First-principles data

Crystal; Symmetry; Method; Elastic modulus C33 [GPa]; Elastic modulus C44 [GPa]; Polycrystalline Poisson's ratio ν (Hill average); Vickers hardness H_V from an empirical formula [GPa]
ordered Sn1.5Si5.5C; P3m1; PBEsol; 207.0; 40.88; 0.285; 6.673